Calculated properties

Task: estimate the DFT-PBEsol result for SrTiF6 (R-3).
Answer: ΔH_f -3.66 eV atom⁻¹

Q: What does DFT-PBEsol give for LaYMn₂Co₂P₄ (C222, orthorhombic)?
A: The softest optical mode frequency at q = 0 (negative if unstable) is 125.0 cm^-1.

Task: estimate the TPSSh result for chalcostibite CuSbS₂ (+3.6% uniaxial strain along [100], other dimensions held).
Answer: theoretical minimum direct band gap 1.444 eV
In the lab, unstrained CuSbS2 (Pnma) shows a smallest direct gap of 1.6 eV (300 K, optical absorption).

Q: What does DFT-PBEsol give for TiMnRhPb (F-43m)?
A: The density of states N(E) averaged over approximately E_F ± 0.2 eV is 0.419 states/eV per atom, the Fermi velocity averaged over the Fermi surface is 1.531 10⁵ m/s, the Voigt–Reuss–Hill shear modulus is 75.57 GPa, the Young's modulus (Voigt–Reuss–Hill average) is 200.0 GPa, the C11 is 277.6 GPa and the C12 is 144.5 GPa.

Task: estimate the DFT-PBEsol result for Cu₃Y₃SeS₅ (P31m, trigonal) (remark: without LO-TO splitting).
Answer: highest Γ-point phonon frequency 339 cm^-1

Task: estimate the evGW@r2SCAN result for lithium sodium tantalum sulfide (Li₂NaTaS₄) (P4̄2m, tetragonal) (+4.5% biaxial strain in the (001) plane).
Answer: theoretical minimum direct band gap 6.852 eV

Q: What does DFT-HSE06 give for In₄GaNSb₄ (R3m, rhombohedral)?
A: The ΔH_f is 0.08 eV atom⁻¹.

Q: What does DFT-HSE06 give for GeS2 (I4/mcm)?
A: The ΔH_f is 0.07 eV atom⁻¹.
In the lab, GeS2 (phase not stated) shows a formation enthalpy of -125.4 kJ/mol, or -0.4332 eV/atom (298 K).

Task: estimate the DFT-PBEsol result for Sr2In3Sn (Cm).
Answer: ΔH_f -0.51 eV atom⁻¹

Q: What does rev-vdW-DF2 give for LaYLuF₃Br₆ (Cm, monoclinic)?
A: The ΔH_f is -2.84 eV atom⁻¹.

Q: What does DFT-PBEsol give for sodium beryllium arsenide (NaBeAs) (P6̄m2, hexagonal) (remark: doubtful)?
A: The static dielectric constant ε_0 is 12.1.

Q: What does DFT-r2SCAN give for L12 Fe₃Ga?
A: The ΔH_f is -0.13 eV atom⁻¹.